formula & space group & functional & result \\
\hline
cubic HfMo4Ti & F-43m, #216 & DFT-PBE & formation enthalpy -0.1 eV atom⁻¹ \\
rhombohedral Cr2GeMoV & R3m, #160 & DFT-r2SCAN & shear modulus μ 116 GPa; Young's modulus E 282 GPa \\
hexagonal C2MoSc & P63/mmc, #194 & DFT-r2SCAN & C p partial density of states at the Fermi level 0.268 per eV per atom of any kind \\
monoclinic Ag2NbO6Os & C2, #5 & DFT-r2SCAN & total magnetic moment per atom 0.0 Bohr magnetons per atom \\
orthorhombic Cl3PbRb & Pnma, #62 & DFT-PBEsol & formation enthalpy -1.5 eV atom⁻¹ \\
hexagonal Bi2PbTi3 & P-6m2, #187 & DFT-r2SCAN & total magnetic moment per atom 0.0 Bohr magnetons per atom \\
TiMoB2 & Amm2 & DFT-r2SCAN & bulk modulus B_0 276 GPa \\
LaAgO2 & R-3m & DFT-HSE06 & computed smallest valence-to-conduction band separation at the same k-point 4.25 eV \\
GdAl3 & Pm-3m & DFT-r2SCAN & shear modulus μ 71.1 GPa; Young's modulus E 165 GPa \\
orthorhombic CdCsNdTe3 & Cmcm, #63 & DFT-r2SCAN & formation enthalpy -1.3 eV atom⁻¹ \\
tetragonal Co4Hf3Sn & P4/mmm, #123 & DFT-r2SCAN & formation enthalpy -0.4 eV atom⁻¹ \\
trigonal BrIrTe & P-3m1, #164 & r2SCAN+D4 & volume 25 A^3/atom \\